Q: What does HSE06 hybrid DFT give for Au on Zr's site in monoclinic ZrO2 (space group P21/c) (charge -2, spin 1/2, about C1 symmetry, nucleus: Zr with 7 O at 2.07 to 2.30 Å, 3.05 Å from the atom with the most spin) (remark: hardly checked against measurements for such a metal; the isotropic part lacks core polarization)?
A: The axial hyperfine parameter b of ⁹¹Zr (defined by A∥ = a + 2b) is -0.23 MHz.